Simulation summary

r2SCAN gives BaN₂O₃SrZr₂ (P4mm) a calculated lowest direct bandgap of 1.68 eV.
HSE06 predicts that Mg₅O₄Te (P4/nmm) has a calculated lowest direct bandgap of 2.01 eV.